Relaxed structures from a DFT study of the reaction MoO2I2* → MoOI2* + O* on Mo(110) precovered with 7.1 CH3 per nm²

They can include metastable forms and reference structures, such as a clean host or a free molecule. Learned potentials proposed many of the starting structures, and made any amorphous part.

A slab (C8H24Mo64), relaxed in rev-vdW-DF2 with the first 32 atoms held:
96
Lattice="10.9074 0 0 -3.6358 10.2836 0 0 0 25" pbc="T T F"
Mo 0 0 6
Mo 2.727 0 6
Mo 5.454 0 6
Mo 8.181 0 6
Mo -0.909 2.571 6
Mo 1.818 2.571 6
Mo 4.545 2.571 6
Mo 7.272 2.571 6
Mo -1.818 5.142 6
Mo 0.909 5.142 6
Mo 3.636 5.142 6
Mo 6.363 5.142 6
Mo -2.727 7.713 6
Mo 0 7.713 6
Mo 2.727 7.713 6
Mo 5.454 7.713 6
Mo 0.909 1.285 8.226
Mo 3.636 1.285 8.226
Mo 6.363 1.285 8.226
Mo 9.089 1.285 8.226
Mo 0 3.856 8.226
Mo 2.727 3.856 8.226
Mo 5.454 3.856 8.226
Mo 8.181 3.856 8.226
Mo -0.909 6.427 8.226
Mo 1.818 6.427 8.226
Mo 4.545 6.427 8.226
Mo 7.272 6.427 8.226
Mo -1.818 8.998 8.226
Mo 0.909 8.998 8.226
Mo 3.636 8.998 8.226
Mo 6.363 8.998 8.226
Mo 8.195 0.001 10.433
Mo 1.815 2.558 10.437
Mo 3.646 5.145 10.432
Mo 6.374 5.143 10.446
Mo -0.021 7.731 10.446
Mo 0.001 0.009 10.473
Mo 7.279 2.547 10.457
Mo 4.534 2.564 10.461
Mo 9.993 2.551 10.459
Mo 0.901 5.14 10.451
Mo 9.074 5.144 10.482
Mo 2.717 7.736 10.468
Mo 5.476 7.723 10.477
Mo 8.168 7.72 10.46
Mo -0.907 10.276 10.493
Mo 1.827 10.282 10.482
Mo 6.425 1.276 12.598
Mo 3.622 1.383 12.616
Mo 5.433 3.805 12.562
Mo 2.699 3.922 12.608
Mo 8.183 3.855 12.601
Mo 4.505 6.331 12.586
Mo -0.918 6.397 12.611
Mo 1.815 6.457 12.551
Mo 6.317 8.939 12.617
Mo -1.763 9.015 12.626
Mo 3.574 9.009 12.641
Mo 0.895 1.316 12.66
Mo 9.143 1.322 12.681
Mo 0.025 3.932 12.652
Mo 7.218 6.404 12.783
Mo 0.91 8.978 12.792
C 5.199 2.14 14.343
C 3.002 5.587 14.341
C 10.389 1.286 14.618
C 7.44 4.91 14.586
C -0.343 5.05 14.601
C 6.64 7.694 14.637
C -0.548 9.114 14.649
H 4.234 1.722 14.746
H 5.218 3.183 14.746
H 7.856 3.861 14.705
H 2.926 4.512 14.695
H 4.007 5.936 14.711
H 6.219 8.741 14.72
C 2.364 8.937 14.664
H -1.674 9.215 14.735
H 0.588 1.476 14.786
H -0.719 6.101 14.773
H 3.489 8.826 14.765
H 6.016 1.611 14.892
H 6.438 4.846 15.039
H 2.271 6.132 14.968
H 9.917 2.137 15.141
H 0.631 5.019 15.109
H 10.182 0.371 15.193
H -1.041 4.428 15.178
H 5.891 7.107 15.192
H 7.568 7.717 15.232
H 1.982 8.067 15.216
H -0.199 10.01 15.186
H 8.066 5.521 15.251
H -0.299 8.229 15.257
H 2.122 9.834 15.252
